At the r²SCAN+rVV10 level, the (010) surface of Pd2B (Pnnm) shows an E_vac − E_F of 4.58 eV.

According to HSE (33% exact exchange) defect energies in mass action, GaAs doped to 10^18.2 cm⁻³ with beryllium, grown at 550 °C in 10^−1 bar of hydrogen with the anion chemical potential a fraction 0.55 of the way from the anion-poor to the anion-rich limit, and subsequently annealed at 400 °C has a common logarithm of the number of holes per cubic centimeter of 18.20 and a solute supersaturation Δμ of -0.440 eV.